Calculations on wolframite-type nickel molybdate (-2.4% uniaxial strain along [100]) with r²SCAN (remark: not the ground state) yield a volume of 10 Å³ per atom.